## Sn2N2Se (space group P63/mmc)
SCAN results
computed VBM–CBM gap: 0.00 eV

## Si5CSn4 (space group R3m, No. 160), at 6 GPa
SCAN+rVV10 results
computed VBM–CBM gap: 0.00 eV

## LaAu2Zn2 (space group I4/mmm)
AM05 results
computed VBM–CBM gap: 0.00 eV

## titanium vanadium boride Ti3VB4 (space group Cm, No. 8), +1.5% uniaxial strain along [100]
PBEsol results
computed VBM–CBM gap: 0.00 eV

## scandium hafnium nitride Sc3Hf2N4 (space group R-3m, No. 166)
HSE06 results
computed VBM–CBM gap: 0.00 eV

## intermetallic AlMo5 (space group Cmmm, No. 65), +1.5% biaxial strain in the (010) plane, other dimensions held
HSE06 results
computed VBM–CBM gap: 0.00 eV

## lithium gold aluminum selenide LiAuAl2Se4 (space group I-42m, No. 121)
HSE03 results
computed VBM–CBM gap: 2.00 eV

## zirconium tantalum carbide ZrTa6C7 (space group C2/m, No. 12), +1% biaxial strain in the (001) plane
SCAN results
computed VBM–CBM gap: 0.00 eV

## Hf3NbC2Si2 (space group P3m1, No. 156), +3% uniaxial strain along [1-100]
r2SCAN results
computed VBM–CBM gap: 0.00 eV

## beryllium cadmium telluride Be4CdTe5 (space group I-4m2, No. 119)
HSE06 results
computed VBM–CBM gap: 2.53 eV

## C16H24Cl2N2O4 (space group P-1)
vdW-DF-cx results
computed VBM–CBM gap: 1.59 eV

## MgZnHg2Te4 (space group I-42m), +2% biaxial strain in the (001) plane
TPSSh results
computed VBM–CBM gap: 1.03 eV

## intermetallic AgCoCu2Al6 (space group P3m1, No. 156)
WC results
computed VBM–CBM gap: 0.00 eV

## hafnium magnesium gallium nitride Hf4MgGaN2 (space group P-6m2, No. 187)
r2SCAN results
computed VBM–CBM gap: 0.00 eV

## vanadium molybdenum selenide VMoSe4 (space group Cm, No. 8)
HSE06+D3(BJ) results
computed VBM–CBM gap: 0.00 eV

## LaCoGeN (space group P4/nmm)
PBEsol results
computed VBM–CBM gap: 0.00 eV